According to r2SCAN ΔSCF on HSE06 geometries, an added N atom (bonded to 2 H at 1.01 Å and 1 Si at 1.70 Å; 2.0 Å into the amorphous SiO2 from the interface) at a Si dangling bond (backed by two O and one Si) with added NH2 (charge 0; 1.7 Å into the amorphous SiO2 from the interface) in a stack of SiO2 on (110)-oriented Si (remark: atoms' shifts narrowly missed their lab check; one small model of the interface) has a N 1s BE (vs. Si VBM, calibrated to one measured peak) of 397.70 eV.
According to r2SCAN ΔSCF on r2SCAN+rVV10 geometries, an N atom (bonded to 3 Al of the surface) of reacted NO (split into N (on Al) and O (on Al)) on adsorbate-free Al(111) (surface coverage 0.91 nm⁻²) (remark: its lab check passed, but had no case like this; other products may be lower) has a N 1s binding energy (referenced to the Fermi level, calibrated to one measured line) of 395.52 eV.